Computed values

At the DFT (r2SCAN) level, alpha′-FeCo shows an average Fe vibrational frequency ω$_{av}$ of 237 1/cm and an average Co vibrational frequency ω$_{av}$ of 232 1/cm.
At the DFT (r2SCAN) level, Ba3ZnNb2O9 in P-3m1 shows an average Ba vibrational frequency ω$_{av}$ of 107 1/cm, an average Zn vibrational frequency ω$_{av}$ of 156 1/cm, an average Nb vibrational frequency ω$_{av}$ of 254 1/cm and an average O vibrational frequency ω$_{av}$ of 383 1/cm.
According to r2SCAN+U, MgFeF$_6$ in P$\bar{1}$, no. 2 has an average Mg vibrational frequency ω$_{av}$ of 314 1/cm, an average Fe vibrational frequency ω$_{av}$ of 345 1/cm and an average F vibrational frequency ω$_{av}$ of 296 1/cm.
According to DFT (r2SCAN), NaSr3RhO6 in R-3c has an average phonon frequency ⟨ω⟩ of 285 1/cm, a Debye temperature from the first moment of the phonon density of states of 547 K, a largest phonon band gap of 0 1/cm, a vibrational zero-point energy of 53.0 meV/atom and a constant-volume specific heat capacity at 298 K of 0.474 kJ/(kg K).
According to r2SCAN+rVV10, C$_4$H$_6$CaN$_6$O$_8$P$_2$ in P2$_1$/c, no. 14 has an average Ca vibrational frequency ω$_{av}$ of 234 1/cm, an average C vibrational frequency ω$_{av}$ of 996 1/cm, an average P vibrational frequency ω$_{av}$ of 613 1/cm, an average O vibrational frequency ω$_{av}$ of 496 1/cm, an average N vibrational frequency ω$_{av}$ of 734 1/cm and an average H vibrational frequency ω$_{av}$ of 1711 1/cm.
According to r2SCAN+rVV10, CeSe2S in P2_1/m, #11 has an average Ce vibrational frequency ω$_{av}$ of 127 1/cm, an average Se vibrational frequency ω$_{av}$ of 128 1/cm and an average S vibrational frequency ω$_{av}$ of 218 1/cm.
According to r2SCAN+rVV10, Bi$_2$Se$_2$S in R3m, no. 160 has an average Bi vibrational frequency ω$_{av}$ of 74 1/cm, an average Se vibrational frequency ω$_{av}$ of 124 1/cm and an average S vibrational frequency ω$_{av}$ of 193 1/cm.
At the r2SCAN+U level, ZnFeSi$_2$O$_6$ in C2/c, no. 15 shows an average Zn vibrational frequency ω$_{av}$ of 186 1/cm, an average Fe vibrational frequency ω$_{av}$ of 199 1/cm, an average Si vibrational frequency ω$_{av}$ of 589 1/cm and an average O vibrational frequency ω$_{av}$ of 510 1/cm.
At the DFT (r2SCAN) level, EuSbO$_4$ in P2$_1$/c, no. 14 shows an average Eu vibrational frequency ω$_{av}$ of 138 1/cm, an average Sb vibrational frequency ω$_{av}$ of 240 1/cm and an average O vibrational frequency ω$_{av}$ of 439 1/cm.
At the DFT (r2SCAN) level, LaCuIn in P$\bar{6}$2m, no. 189 shows an average La vibrational frequency ω$_{av}$ of 93 1/cm, an average Cu vibrational frequency ω$_{av}$ of 111 1/cm and an average In vibrational frequency ω$_{av}$ of 104 1/cm.
According to DFT (r2SCAN), PtAg$_3$ in Pm$\bar{3}$m, no. 221 has an average Pt vibrational frequency ω$_{av}$ of 92 1/cm and an average Ag vibrational frequency ω$_{av}$ of 122 1/cm.
At the DFT (r2SCAN) level, Fe$_5$Ni$_4$ in I4/mmm, no. 139 shows an average Fe vibrational frequency ω$_{av}$ of 213 1/cm and an average Ni vibrational frequency ω$_{av}$ of 193 1/cm.
According to r2SCAN+rVV10, Sr$_4$SeS$_3$ in P4/mmm, no. 123 has an average Sr vibrational frequency ω$_{av}$ of 121 1/cm, an average Se vibrational frequency ω$_{av}$ of 134 1/cm and an average S vibrational frequency ω$_{av}$ of 197 1/cm.
At the DFT (r2SCAN) level, BeP$_2$O$_6$ in P2$_1$/c, no. 14 shows an average Be vibrational frequency ω$_{av}$ of 657 1/cm, an average P vibrational frequency ω$_{av}$ of 654 1/cm and an average O vibrational frequency ω$_{av}$ of 554 1/cm.
At the DFT (r2SCAN) level, Co$_2$N in Pnnm, no. 58 shows an average Co vibrational frequency ω$_{av}$ of 197 1/cm and an average N vibrational frequency ω$_{av}$ of 492 1/cm.
According to r2SCAN+U, FeTaO$_4$ in P2/c, no. 13 has an average Fe vibrational frequency ω$_{av}$ of 243 1/cm, an average Ta vibrational frequency ω$_{av}$ of 176 1/cm and an average O vibrational frequency ω$_{av}$ of 460 1/cm.
According to r2SCAN+rVV10, In$_4$Se$_3$S in P6$_3$mc, no. 186 has an average In vibrational frequency ω$_{av}$ of 119 1/cm, an average Se vibrational frequency ω$_{av}$ of 144 1/cm and an average S vibrational frequency ω$_{av}$ of 230 1/cm.
According to r2SCAN+rVV10, C$_2$H$_{12}$F$_6$N$_2$Si in Pnnm, no. 58 has an average N vibrational frequency ω$_{av}$ of 705 1/cm, an average H vibrational frequency ω$_{av}$ of 1741 1/cm, an average Si vibrational frequency ω$_{av}$ of 556 1/cm, an average C vibrational frequency ω$_{av}$ of 711 1/cm and an average F vibrational frequency ω$_{av}$ of 338 1/cm.
At the DFT (r2SCAN) level, Sc$_2$(SeO$_3$)$_3$ in P6$_3$/m, no. 176 shows an average Sc vibrational frequency ω$_{av}$ of 281 1/cm, an average Se vibrational frequency ω$_{av}$ of 265 1/cm and an average O vibrational frequency ω$_{av}$ of 420 1/cm.
According to DFT (r2SCAN), CsCOF$_3$ in P2$_1$/c, no. 14 has an average Cs vibrational frequency ω$_{av}$ of 57 1/cm, an average C vibrational frequency ω$_{av}$ of 908 1/cm, an average O vibrational frequency ω$_{av}$ of 524 1/cm and an average F vibrational frequency ω$_{av}$ of 321 1/cm.
According to DFT (r2SCAN), Sc2CoSi2 in C2/m has an average Sc vibrational frequency ω$_{av}$ of 209 1/cm, an average Co vibrational frequency ω$_{av}$ of 202 1/cm and an average Si vibrational frequency ω$_{av}$ of 309 1/cm.
At the DFT (r2SCAN) level, BaSrF$_4$ in P4/mmm, no. 123 shows an average Ba vibrational frequency ω$_{av}$ of 114 1/cm, an average Sr vibrational frequency ω$_{av}$ of 138 1/cm and an average F vibrational frequency ω$_{av}$ of 232 1/cm.
At the DFT (r2SCAN) level, Ag$_3$O in P$\bar{3}$1m, no. 162 shows an average phonon frequency ⟨ω⟩ of 158 1/cm, a Debye temperature from the first moment of the phonon density of states of 303 K, a largest phonon band gap of 45 1/cm, a vibrational zero-point energy of 29.3 meV/atom and a constant-volume specific heat capacity at 298 K of 0.276 kJ/(kg K).
At the DFT (r2SCAN) level, Sr$_2$PdSn$_2$O$_8$ in C2/m, no. 12 shows an average Sr vibrational frequency ω$_{av}$ of 143 1/cm, an average Pd vibrational frequency ω$_{av}$ of 274 1/cm, an average Sn vibrational frequency ω$_{av}$ of 206 1/cm and an average O vibrational frequency ω$_{av}$ of 441 1/cm.